Simulation summary

* amorphous InGaZnO4 of low density (5.24 g/cm³), O atom (bonded to 2 In and 1 Zn; 2.73 Å from the defect) at an O vacancy (charge 0; the missing O was bonded to 1 In, 2 Ga and 1 Zn; nearest metals Zn at 1.7 Å, Ga at 1.8 Å, Ga at 1.9 Å, In at 2.5 Å and Zn at 3.7 Å): LAK on r²SCAN geometries (remark: such values missed their lab check; a learned potential made the glass) ¹⁷O C_Q 3.99 MHz